{"formula": "Hf4Ir3Pd", "sg": "Pm", "xc": "r2SCAN meta-GGA", "elastic constant (C44) [GPa]": 87.8, "elastic constant (C55) [GPa]": 49.2, "elastic constant (C66) [GPa]": 53.5, "elastic constant (C15) [GPa]": -3.8, "elastic constant (C25) [GPa]": -4.7, "elastic constant (C35) [GPa]": -1.2}
{"formula": "Ca3Ni4Ga4", "sg": "I-43m", "xc": "r2SCAN meta-GGA", "mean Bader charge (Ca) [e]": 1.36, "mean Bader charge (Ni) [e]": -0.63, "mean Bader charge (Ga) [e]": -0.39}